DFT results

Formula; Case; Functional; Remark; Result
OH-terminated α-cristobalite SiO₂(101) (4.9 single silanols/nm²); etch step (*O)3Si(OH) + HF(g) + NH3(g) → (*O)2SiF(OH) + *OH + NH3(g) (HF breaking the Si-O back bond, with NH3 as the proton's relay), 1.63 nm² cell; r²SCAN+rVV10; the saddle covers only a later part of the step; "interatomic Si-F distance in the activated complex (bond made by the reaction) 1.59 Å; interatomic N-H distance in the activated complex (bond made by the reaction) 1.02 Å; interatomic O-H distance in the activated complex (bond made by the reaction) 1.04 Å; r(F-H) at the TS, bond broken 3.40 Å; r(N-H) at the TS, bond broken 1.58 Å; r(Si-O) at the TS, bond broken 2.32 Å"
gas-phase reaction e + HfHCl → HfCl + H⁺ + 2e; -; CCSD(T)//ωB97X-D3(BJ); not checked against measurements; thermodynamic threshold (T = 0 K) 16.41 eV
the Σ3 (110)/(114)[1-10] asymmetric tilt grain boundary in CsCl-type IrAl; -; r²SCAN; not checked against measurements; "grain-boundary energy γGB 1.293 J m-2; interfacial excess volume per unit area 0.47 Å"
AlMeCl2 adsorbed on TiN(111), with a full layer of NH in the places of the next N; coverage 1.08 per nm², intact; rev-vdW-DF2; "not checked against measurements; an idealized termination; counts from the monomer, though the vapour can be largely dimers"; E_slab+ads − E_slab − E_ads,free -1.48 eV
gas-phase reaction CH2CHCHCH2 → CH2CCCH2 + H2; -; CCSD(T)//PBE0-D3(BJ); not checked against measurements; heat of reaction, ΔH, at 298 K 212.4 kJ mol⁻¹
Hf₀.₂₅Zr₀.₇₅O₂:Ge (Pca2₁, Ge on 6.25% of cation sites); stress-free, one quasi-random Zr23Hf7Ge2O64 cell, single domain, axis 1 the long one and 3 along the polarization as counted from fluorite; r²SCAN; not checked against measurements; "piezoelectric coefficient e33 -1.77 C/m2; piezoelectric coefficient e31 -2.68 C/m2; piezoelectric coefficient e32 -1.92 C/m2; piezoelectric coefficient e15 -0.50 C/m2; piezoelectric coefficient e24 0.98 C/m2"
CH₃C(O)OOH + Si(GeH₃)₂(SiH₃)(SiH₂OH) reaction yielding CH₃COOH + Si(GeH₃)₂(SiH₃)(OSiH₂OH) in water; undissociated molecules at 1 mol/L in pure water, no explicit solvent; r²SCAN-D4/SMD//B3LYP-D4; checked against only a few measurements; reaction free energy at 25 °C -482.8 kJ mol⁻¹
rutile TiO2 with 2 Dy for Ti and 1 O vacancy in 8 formula units; lowest arrangement found, stress-free, space group Imm2, the ideal rutile cell's axes a ≤ b, single domain at 0 K and fixed strain; DFT-LDA; "the same calculation in r2SCAN+rVV10 missed its lab check; undoped rutile TiO2 comes out much too soft"; "avg. static dielectric constant κ 33.5; εs along a 30.0; static κ along the b axis 30.0; c-axis static κ 40.5"